Calculated properties

- Mg2Al2Se5 [P-3m1], carriers: holes: HSE06 hybrid DFT (remark: or more) largest eigenvalue of the HSE06 hole effective mass tensor 50 m_e
- AgInMg$_2$S$_4$ [Cm, #8]: HSE06 hybrid DFT (remark: or more) largest eigenvalue of the HSE06 hole effective mass tensor 50 m_e
- Bi$_2$OSe$_2$ [P4/nmm, #129], carriers: holes: HSE06 hybrid DFT (remark: or more) largest eigenvalue of the HSE06 hole effective mass tensor 50 m_e
- Lu6In5SbO18 [Cm], carriers: both: HSE06 hybrid DFT (remark: or more) largest eigenvalue of the HSE06 hole effective mass tensor 50 m_e